First-principles data

AlIn5As4Sb2 in No. 1, neutral aluminum antisite on the arsenic site (AlAs) (site 2 of 4), 24-atom simulation cell
functional: DFT-PBEsol
calculated HOMO-LUMO gap: 0.000 eV

SnAu2In2(0001) in No. 164, 12.8 Å thin film
functional: r2SCAN+SOC
γ_surf: 0.39 J m⁻²

Ni6GaAl5 in Cmmm, (010) surface, 6.1 Å film
functional: DFT-r2SCAN
E_vac − E_F: 4.78 eV

MgSe2(0 1 0) in No. 12, 8.9 Å thin film
functional: DFT-PBEsol
remark: doubtful: the gap is so narrow that the bands may be crossed or inverted
calculated minimum direct band gap: 0.094 eV

AuSrAs(11-20) in No. 194, 8.9 Å thin film
functional: DFT-PBEsol
conduction band minimum below the vacuum level: 3.44 eV

Al4FeMn in No. 123, nickel incorporated on the manganese sublattice (NiMn), substitution level 1/4
functional: PBEsol+DMFT
largest lasting magnetic moment of any d shell in the paramagnetic regime: 1.063 μB
largest instantaneous d-electron local moment: 2.075 μB

V6HfGe6 in No. 191
functional: EV93
calculated electronic band gap: 0.00 eV

Nb4AsP3 in No. 6, neutral phosphorus vacancy (VP) (site 3 of 6), 32-atom cell, chemical potentials of the pure elements
functional: r2SCAN+D3(BJ)
ΔE_f: 4.61 eV

Al7NAs6 in R3, Mg substituting for Al (site 1 of 3), 1 in 21
functional: DFT-PBEsol
remark: doubtful
net spin magnetic moment per cell: 0.000 μB
max. atomic spin moment m_s: 0.000 μB

Ti8AlC4 in C2/m, neutral Al-on-C antisite, 26-atom cell
functional: DFT-HSE06
electronic density of states near the Fermi level (within about 0.4 eV): 0.440 states/eV per atom

ZnMg2S2Se(1 1 0) in No. 36, 6.0 Å thin film
functional: DFT-PBEsol
ionisation energy: 6.31 eV

CaSrSb2O2Se3 in No. 8
functional: DFT-r2SCAN
remark: doubtful
electron effective mass m*: 0.34 mₑ

2H-tin disulfide, zirconium incorporated on the tin sublattice (ZrSn), substitution level 1/9
functional: r2SCAN+rVV10
a-axis lattice constant: 3.665 angstrom
unit-cell edge length c: 5.977 angstrom
average nearest-neighbor distance at the 6-coordinate dopant site: 2.588 angstrom
per-atom volume change ΔV/V_0: 0.410 %

Zn5HgCd2S8 in No. 8
functional: DFT-HSE06
calculated maximum gap around the Fermi energy: 2.394 eV
calculated HOMO-LUMO gap: 2.394 eV

Sn4Ge9Si3 in P1, P substituting for Ge (site 7 of 9), 1 in 18
functional: N12
calculated HOMO-LUMO gap: 0.000 eV

Ga3FeSc4(1 1 0) in No. 123, 6.8 Å thin film
functional: r2SCAN+rVV10
total magnetic moment per atom: 0.08 μB/atom